Simulation summary

tetragonal scandium copper chromium sulfide (ScCuCr2S4) in P4/mmm, no. 123, external pressure of 5 GPa by DFT (LDA) => largest spin moment on one atom 0.003 μB
anti-NiAs-type NbN by WC => density of states within about 0.2 eV of the Fermi level 0.316 states/eV per atom
triclinic La3Y3TaNbO14 in P1, no. 1, under biaxial strain of -0.8% in the (001) plane by SevenNet-0 (machine-learned potential) => energy relative to the unstrained cell 1.158 meV/atom, mean in-plane stress, positive in tension -1.600 GPa
B2 IrAl in Pm-3m, no. 221 by DFT-PBEsol => density of states within about 0.2 eV of the Fermi level 0.230 states/eV per atom, shear modulus (Hill average) 98.54 GPa, Young's modulus (Hill average) 261.0 GPa, elastic constant C11 326.3 GPa, elastic constant C12 208.0 GPa, elastic constant C44 138.7 GPa
fluorite-type Al2Cu in Fm-3m, +3% biaxial strain in the (001) plane, other dimensions held by DFT-PBEsol => density of states within about 0.2 eV of the Fermi level 0.295 states/eV per atom, mean Fermi velocity 11.07 10⁵ m/s, energy relative to the unstrained cell 18.40 meV/atom, mean in-plane stress, positive in tension 6.169 GPa
Cd4SSeTe2 in R3m, +4.5% biaxial strain in the (0001) plane by PET-OMat-S+D3(BJ) (machine-learned potential) => energy relative to the unstrained cell 27.26 meV/atom, mean in-plane stress, positive in tension 3.023 GPa
rhombohedral Na2Mn3AsO8 in R-3m, no. 166 by PBE+U => largest spin moment on one atom 3.920 μB
cubic AsTe in Fm-3m, no. 225, under biaxial strain of -1% in the (111) plane by DFT-r2SCAN (remark: doubtful) => density of states within about 0.2 eV of the Fermi level 0.492 states/eV per atom, mean Fermi velocity 15.33 10⁵ m/s
Cs3RbCl4 in Cmmm, +2% biaxial strain in the (001) plane by PET-OMat-S (machine-learned potential) => volume 37.3 Å³/atom
rhombohedral SbInNi2O6 in R3, no. 146 by PBE+D2 => magnetic moment 0.00 μB/atom
orthorhombic tin magnesium oxide (SnMgO2) in Aem2, no. 39 by rev-vdW-DF2 (remark: doubtful) => hole mass (harmonic mean over directions) 1.488 m_e
hexagonal tungsten rhenium sulfide (WReS4) in P-6m2, no. 187, external pressure of 1 GPa by rev-vdW-DF2 => lattice constant a 3.164 Å, lattice constant c 12.06 Å, density 7.913 g/cm³, mean distance to the nearest neighbour 2.409 Å, shortest distance from W to its first shell of neighbours 2.415 Å, longest distance from W to its first shell of neighbours 2.415 Å